First-principles data

[r²SCAN] Hf5PtZn4 (P4/mmm, No. 123), point defect Al_Zn (next to 8 Hf, 1 Pt and 5 Zn), 1 out of 16: density of electronic states g(E) within roughly 0.4 eV on either side of the Fermi level = 0.544 states/eV per atom
[HSE] RbSnCl3 (P21/m), (001) surface, 7.8 Å film: theoretical Eg = 4.8 eV
[PET-OMAD-S (machine-learned potential)] Zr2Zn3 (110) (Fdd2, No. 43), 7.7-Å-thick slab: surface energy γ = 1.8 J/m^2
[r²SCAN] Hf2Pd2Au, (001) surface slab, around 10 Å in thickness, indices relative to the ordered structure's axes, outermost Au exchanged for Ag: electron work function = 4.3 eV
[r²SCAN] BaSr3Sb2O (100) (I4mm, No. 107), 7.4-Å-thick slab: electron work function = 3.0 eV
[r²SCAN] In3Te4 (R-3m, No. 166), point defect Li_In (site 1 of 2), 1 out of 12: density of electronic states g(E) within roughly 0.4 eV on either side of the Fermi level = 0.188 states/eV per atom
[GGA-PBEsol] Ba4Ta2O9 (P63/m): formation enthalpy = -3.0 eV/atom
[r²SCAN] TaVB3 (Cmcm, No. 63): unit-cell parameter a = 3.192 Å, lattice parameter b = 18.71 Å, unit-cell edge length c = 3.047 Å, ρ = 9.643 g/cm3, mean nearest-neighbour (NN) spacing = 1.995 Å, shortest interatomic contact = 1.769 Å
[rev-vdW-DF2] Y5RuAg4, (101) film, about 10 Å thick (on the ordered crystal's own axes), with Zn for the outermost Ag: density of electronic states g(E) within roughly 0.2 eV on either side of the Fermi level = 0.885 states/eV per atom
[r²SCAN] V5GaGe2 (C2/c, No. 15), neutral point defect Ge_V (6-fold site), periodic cell with 32 atoms: average displacement of first-nearest-neighbor atoms away from the defect site = 0.083 Å, maximum atomic displacement in the host lattice = 0.136 Å
[r²SCAN] ilmenite CoMnO3: unit-cell parameter a = 4.903 Å, unit-cell edge length c = 13.64 Å [experimental value: a = 4.933, c = 13.71 Å (ilmenite, 298 K)]
[DFT-LDA] Ca3ZnO4 (Pmn21), neutral Zn-on-Ca antisite (site 1 of 2), 32-atom cell, from the pure elements (remark: doubtful: it includes the strain energy of another functional's geometry): E_form = 3.6 eV
[rev-vdW-DF2] Hf4S5Te3 (Pm): density of electronic states g(E) within roughly 0.4 eV on either side of the Fermi level = 0.144 states/eV per atom
[GGA-PBEsol] InGa4P5 (100) (I-4m2, No. 119), 5.9-Å-thick slab: surface energy γ = 0.9 J/m^2
[HSE] Be2Ge2PAs3 (C2, No. 5), point defect In_Ge, 8.33% In doping: theoretical maximum bandgap in the neighbourhood of the Fermi energy = 1.261 eV, theoretical energy gap between occupied and unoccupied states = 0.000 eV
[GGA-PBEsol] BaSr2Al2SnO9 (P-3m1, No. 164): density of electronic states g(E) within roughly 0.4 eV on either side of the Fermi level = 0.644 states/eV per atom, energy of mixing ΔE_mix (reference states: Sr3Al2SnO9 and Ba3Al2SnO9, both in space group P-3m1) = 6.737 meV per atom